Simulation summary

[band alignment in DD-RSH-CAM (as a correction to r²SCAN)] Sr2BeSi2O7 (P-421m), (201) surface, against: Si (remark: about 1.1 eV more on a face of like energy): barrier for electrons from silicon by DD-RSH-CAM = 3.92 eV